1. trigonal calcium zinc oxide CaZnO2 (P3_121): HSE06 D_calc 4.119 g cm⁻³, mean distance to the closest neighbouring atom 2.018 Å, length of lattice vector a 5.474 Å, c-axis length 6.406 Å, mean Ca-site bond distance (CN = 4) 2.295 Å